[r2SCAN on HSE06 geometries] diamond cubic Si in Fd-3m, Y on Si's site, charge 0, spin 1/2, about C1 symmetry (remark: sensitive to the k-mesh): total silicon spin population = 0.95 electrons, total yttrium spin population = 0.05 electrons